Calculated properties

r2SCAN predicts that PdCrSnO6 [P4_2nm] (T/K = 300) has a κ_ph ∥ a of 16 W/(m K), a κ_lat (b axis) of 16 W/(m K) and a LTC along the c-axis of 18 W/(m K).

r2SCAN+rVV10 gives BaMgS2 [Pmmn] (T/K = 300) a lattice thermal conductivity of 3.7 W/(m K), a phonon thermal conductivity of the isotopically pure crystal of 3.7 W/(m K), a lattice thermal conductivity at a crystallite size of 100 nm of 2.5 W/(m K), a phonon thermal diffusivity D_ph of 2.4 mm²/s, a constant-volume heat capacity of 1.52 MJ/(m³ K) and a heat-capacity-weighted anharmonic phonon linewidth as a percentage of frequency of 2.4.

r2SCAN+rVV10 predicts that ZnCr2Te4 [Fd-3m] (at 300 K) has a lattice thermal conductivity of 9.8 W/(m K), a phonon thermal conductivity of the isotopically pure crystal of 10 W/(m K), a lattice thermal conductivity at a crystallite size of 100 nm of 4.2 W/(m K), a phonon thermal diffusivity D_ph of 6.5 mm²/s, a constant-volume heat capacity of 1.52 MJ/(m³ K) and a heat-capacity-weighted anharmonic phonon linewidth as a percentage of frequency of 0.61.

r2SCAN gives LaBiSnO6 [P-31c] (T/K = 600) a lattice thermal conductivity of 3.2 W/(m K), a phonon thermal conductivity of the isotopically pure crystal of 3.2 W/(m K), a lattice thermal conductivity at a crystallite size of 100 nm of 2.6 W/(m K), a phonon thermal diffusivity D_ph of 1.2 mm²/s, a constant-volume heat capacity of 2.59 MJ/(m³ K) and a heat-capacity-weighted anharmonic phonon linewidth as a percentage of frequency of 3.0.

r2SCAN predicts that CaTiTeO6 [P-31c] (T/K = 300) has a κ_ph ∥ a of 8.5 W/(m K), a κ_lat (b axis) of 8.5 W/(m K) and a LTC along the c-axis of 4.2 W/(m K).

r2SCAN predicts that Y3O2(SeO3)2Cl [Pnma] (T/K = 300) has a κ_ph ∥ a of 1.8 W/(m K), a κ_lat (b axis) of 1.5 W/(m K) and a LTC along the c-axis of 1.7 W/(m K).

r2SCAN predicts that Y3InO6 [R-3] (T/K = 300) has a lattice thermal conductivity of 12 W/(m K), a phonon thermal conductivity of the isotopically pure crystal of 12 W/(m K), a lattice thermal conductivity at a crystallite size of 100 nm of 6.4 W/(m K), a phonon thermal diffusivity D_ph of 5.3 mm²/s, a constant-volume heat capacity of 2.31 MJ/(m³ K) and a heat-capacity-weighted anharmonic phonon linewidth as a percentage of frequency of 1.5.

r2SCAN predicts that InGeIrO6 [P-31c] (T/K = 300) has a κ_ph ∥ a of 14 W/(m K), a κ_lat (b axis) of 14 W/(m K) and a LTC along the c-axis of 9.8 W/(m K).

r2SCAN predicts that Zn2CrN3 [Cmc2_1] (T/K = 300) has a κ_ph ∥ a of 23 W/(m K), a κ_lat (b axis) of 24 W/(m K) and a LTC along the c-axis of 25 W/(m K).

r2SCAN+rVV10 gives Ga2SeS2 [I41md] (at 600 K) a κ_ph ∥ a of 1.9 W/(m K), a κ_lat (b axis) of 1.9 W/(m K) and a LTC along the c-axis of 1.8 W/(m K).

r2SCAN predicts that Ca2Mg2CuP3 [P6_3/mmc] (T/K = 600) has a κ_ph ∥ a of 3.0 W/(m K), a κ_lat (b axis) of 3.0 W/(m K) and a LTC along the c-axis of 1.9 W/(m K).

r2SCAN predicts that barylite-1O (BaBe2Si2O7) (T/K = 300) has a lattice thermal conductivity of 5.8 W/(m K), a phonon thermal conductivity of the isotopically pure crystal of 5.9 W/(m K), a lattice thermal conductivity at a crystallite size of 100 nm of 4.0 W/(m K), a phonon thermal diffusivity D_ph of 2.6 mm²/s, a constant-volume heat capacity of 2.27 MJ/(m³ K) and a heat-capacity-weighted anharmonic phonon linewidth as a percentage of frequency of 1.1.